Calculated properties

Within r2SCAN meta-GGA, Sc4CBi2N in P-3m1 is found to have a ⟨ε2^inter⟩ (800–2500 nm) of 31.
Ca2Cu3ZnP4 in P-4m2, no. 115 was studied in r2SCAN meta-GGA, where its ⟨ε2^inter⟩ (800–2500 nm) equals 6.1.
Within r2SCAN meta-GGA, BaAg3As2 in C2/m, no. 12 is found to have a ⟨ε2^inter⟩ (800–2500 nm) of 9.9.
Within r2SCAN meta-GGA, ThIrBC in P4/nmm is found to have a ⟨ε2^inter⟩ (800–2500 nm) of 19.
Ti3BO in Cmcm, no. 63 was studied in r2SCAN meta-GGA, where its ⟨ε2^inter⟩ (800–2500 nm) equals 31.
V3FeRu4 in R-3m, no. 166 was studied in r2SCAN meta-GGA, where its ⟨ε2^inter⟩ (800–2500 nm) equals 49.
Within r2SCAN meta-GGA, Zr2AlSb3 in P-4m2, no. 115 is found to have a ⟨ε2^inter⟩ (800–2500 nm) of 17.
Within r2SCAN meta-GGA, Sc2Rh4GaAl in P4/mmm, no. 123 is found to have a ⟨ε2^inter⟩ (800–2500 nm) of 41.